Ag8Al in I4/mmm by vdW-DF2 -> mean atomic volume 20 Å3/atom
Cs2MgI4 in I4/mmm by vdW-DF2 -> mean atomic volume 49 Å3/atom
Ba3MgO in Pm-3m by DFT-PBEsol -> mean atomic volume 33 Å3/atom
ScTi2N3 in Immm by DFT (r2SCAN) -> mean atomic volume 10 Å3/atom
CsCuTiSe3 in P21/m by PET-OMAD-S (machine-learned potential) -> mean atomic volume 25 Å3/atom
Be6Hg2MgZn3Te12 in Cm by DFT-PBEsol -> mean atomic volume 26 Å3/atom
Mg2Rh6C in Fm-3m by DFT (r2SCAN) -> mean atomic volume 13 Å3/atom
KCdBi in P4/nmm by DFT (LDA) -> mean atomic volume 30 Å3/atom
LaPd2Hg2 in Fmmm by MACE-MPA-0 (machine-learned potential) -> mean atomic volume 23 Å3/atom
Th2Ge in I4/mcm by r²SCAN+rVV10 -> mean atomic volume 28 Å3/atom
WPt2Cu in Cmmm by optPBE-vdW -> mean atomic volume 15 Å3/atom
Sn3S3Se2Te in Cm by r²SCAN+D3(BJ) -> mean atomic volume 26 Å3/atom